First-principles data

Formula; System; Theory; Remark; Shortest interfacial Cl-Zn bond, adsorbate Cl to substrate Zn [Å]; Shortest interfacial B-F bond, adsorbate B to substrate F [Å]; Largest change in d(B–Cl) from the free to the adsorbed molecule [Å]
BCl3 on fluorinated wurtzite ZnO(0001) (5.6 bridging F/nm²); coverage 0.92 per nm², intact; r²SCAN+rVV10; "the slab has an unscreened polarization field; a bond of the surface opens"; 2.39; 1.40; 0.184